Computed values

Task: estimate the r2SCAN result for an In atom (bonded to 6 O; 3.76 Å from the defect) at an O vacancy (charge +2; the missing O was bonded to 1 In and 2 Ga; nearest metals Ga at 2.1 Å, In at 2.2 Å, Ga at 2.6 Å, Ga at 2.8 Å and In at 3.6 Å) in amorphous In-Ga oxide (In:Ga = 2:1) (remark: not checked against measurements; a learned potential made the glass; includes a lasting rearrangement of the glass; without the cell's charged background, about 0.2 eV higher per unit of positive charge; with the core hole its sign may differ).
Answer: initial-state In 1s binding-energy shift (relative to its element's mean in the defect-free film) -0.21 eV and initial-state In 1s binding-energy shift (relative to the same atom without the defect) -0.15 eV